First-principles data

DFT (PBEsol) gives monoclinic Cs3PSe2S (Cm) an excess enthalpy over a mechanical mixture of R3m Cs3PS3 and R3m Cs3PSe3 of 1.209 meV atom⁻¹.